DFT results

1. Ti2PbO5 (Pmmn): r²SCAN electron mass parallel to the a-axis 1.0 mₑ, effective mass of electrons along the crystallographic b axis 1.2 mₑ
2. Na4ZnAs2 (R-3m): r²SCAN+rVV10 electron mass m* in the basal (ab) plane 0.22 mₑ, effective electron mass in the c direction 0.17 mₑ
3. HfIn2TeO8 (Cmmm): r²SCAN effective electron mass in the c direction 0.30 mₑ, electron mass parallel to the a-axis 0.34 mₑ, effective mass of electrons along the crystallographic b axis 0.44 mₑ
4. ZnMnGa4S8 (C2): r²SCAN m_e* (7° from [001]) 0.34 mₑ, effective mass of conduction electrons along a direction inclined 7° to the reciprocal lattice vector a* 0.39 mₑ, effective mass of electrons along the crystallographic b axis 0.44 mₑ
5. Sn2PuInCl8 (P-1): r²SCAN+rVV10 electron mass 2° off the [1−10] direction 6.4 mₑ, electron mass 9° off the [110] direction 33 mₑ
6. InYBaO4 (P21/c): r²SCAN electron mass 7° off the [101] direction 0.35 mₑ, effective mass of electrons in the plane perpendicular to that direction 0.41 mₑ
7. NbLi2RbS4 (I-42m): r²SCAN+rVV10 electron mass m* in the basal (ab) plane 2.6 mₑ, effective electron mass in the c direction 1.0 mₑ
8. švenekite (CaH4As2O8): r²SCAN effective mass of electrons (14° from the normal to the a–c plane) 0.51 mₑ, m_e* (2° from [001]) 0.52 mₑ, effective mass of conduction electrons along a direction inclined 4° to the reciprocal lattice vector a* 0.53 mₑ
9. Mn2NiO6 (C2/m): r²SCAN+U+rVV10 effective electron mass in the c direction 1.5 mₑ, electron effective mass perpendicular to the bc plane 1.6 mₑ, effective mass of electrons along the crystallographic b axis 1.6 mₑ
10. ScLiSe2 (R-3m): r²SCAN electron mass m* in the basal (ab) plane 0.54 mₑ, effective electron mass in the c direction 0.85 mₑ
11. ScHgKF6 (P-31c): r²SCAN electron mass m* in the basal (ab) plane 0.87 mₑ, effective electron mass in the c direction 1.2 mₑ
12. Ta2Pr2O7Cl2 (C2/m): r²SCAN effective mass of electrons along the crystallographic b axis 1.3 mₑ, m_e* (10° from [001]) 12 mₑ, effective mass of conduction electrons along a direction inclined 10° to the reciprocal lattice vector a* 15 mₑ